Simulation summary

When CdHgSe<sub>2</sub> [No. 156] (ε<sub>biax</sub> = -3% in the (11-20) plane) is calculated with DFT (PBEsol), the lowest optical phonon at the zone centre (negative if imaginary) is 21.66 cm⁻¹.

We ran DFT (PBE) on Sc2GaN3 [Immm] and found that its lowest optical phonon at the zone centre (negative if imaginary) is 74.46 cm⁻¹.

When Ga<sub>2</sub>AsCl [No. 31] (+2% equibiaxial strain in (001), other strain components zero) is calculated with PET-MAD-S 1.6 (machine-learned potential), the lowest optical phonon at the zone centre (negative if imaginary) is 44.54 cm⁻¹.

We ran Stillinger-Weber (force field) on HgZnSeTe [No. 160] (-1% strain applied along the [11-20] axis) and found that its lowest optical phonon at the zone centre (negative if imaginary) is 56.35 cm⁻¹.

We ran MACE-MPA-0 (machine-learned potential) on FeCoNi2 [Cm] and found that its lowest optical phonon at the zone centre (negative if imaginary) is 125.1 cm⁻¹.

We ran SevenNet-l3i5 (machine-learned potential) on AuCoIn [P63/mmc] and found that its lowest optical phonon at the zone centre (negative if imaginary) is -55.28 cm⁻¹.

We ran DFT (r2SCAN) on zirconium nitride (ZrN) [No. 194] (-3% strain applied along the [1-100] axis) and found that its lowest optical phonon at the zone centre (negative if imaginary) is 174.4 cm⁻¹.

When In<sub>2</sub>PAs [No. 156] (ε<sub>biax</sub> = +3% in the (0001) plane) is calculated with DFT (PBEsol), the lowest optical phonon at the zone centre (negative if imaginary) is 29.62 cm⁻¹.

We ran GFN1-xTB (tight binding) on RuNi<sub>3</sub>Si<sub>8</sub> [No. 65] and found that its lowest optical phonon at the zone centre (negative if imaginary) is -97.66 cm⁻¹.

We ran rev-vdW-DF2 on hexagonal diamond Si [P63/mmc] and found that its lowest optical phonon at the zone centre (negative if imaginary) is 97.41 cm⁻¹.

We ran SevenNet-0 (machine-learned potential) on magnesium phosphide (Mg<sub>3</sub>P<sub>2</sub>) [No. 224] (+1.5% equibiaxial strain in (111), other strain components zero) and found that its lowest optical phonon at the zone centre (negative if imaginary) is 78.35 cm⁻¹.

We ran MACE-MPA-0+D3(BJ) (machine-learned potential) on Sc<sub>2</sub>MgSnO<sub>6</sub> [No. 187] and found that its lowest optical phonon at the zone centre (negative if imaginary) is 69.76 cm⁻¹.

We ran DFT (PBE) on a 2D sheet of MoSeTe (in-plane ε<sub>xx</sub> = ε<sub>yy</sub> = +0.5%) and found that its lowest optical phonon at the zone centre (negative if imaginary) is 133.0 cm⁻¹.

When ZrCl4 [P2/c] (-2.4% uniaxial strain along [100]) is calculated with PBE+D3(BJ), the lowest optical phonon at the zone centre (negative if imaginary) is 49.57 cm⁻¹, the mean electronic relative permittivity is 3.401 and the long-wavelength refractive index (mean over directions) is 1.844.

We ran PET-MAD-S 1.6 (machine-learned potential) on Si<sub>2</sub>GeSn [No. 25] (under +1.5% shear between [100] and [001]) and found that its lowest optical phonon at the zone centre (negative if imaginary) is 89.59 cm⁻¹.

When ε-InSe [P-6m2] (+2% biaxial strain in the (0001) plane, other dimensions held) is calculated with PET-OMAD-S+D3(BJ) (machine-learned potential), the lowest optical phonon at the zone centre (negative if imaginary) is 21.21 cm⁻¹.